Calculated properties

Within SOGGA11-X, ZrPdPb (F-43m) (on the lattice of TiPdPb) is found to have a calculated band-gap energy of 1.69 eV. Ca2In6Cd (P-3m1) was studied in PBEsol+SOC, where its calculated band-gap energy equals 0.00 eV. Within DFT-LDA, Hg6Se4TeS (C222) is found to have a calculated band-gap energy of 0.00 eV. Within mTASK, Lu2SSe2 (Immm) (ε_[001] = +2%, uniaxial) is found to have a calculated band-gap energy of 2.37 eV. Within TPSSh, Sr2Ca2Sb2S (I4/mmm) is found to have a calculated band-gap energy of 1.33 eV. Within GGA-PBEsol, Na2YSbO4 (P2/m) is found to have a calculated band-gap energy of 1.29 eV. Within HSE, BaGeAs2O8 (C2/m) is found to have a calculated band-gap energy of 4.99 eV. Within WC, ScInAl2O6 (Cm) (on the lattice of InGaAl2O6) is found to have a calculated band-gap energy of 3.05 eV.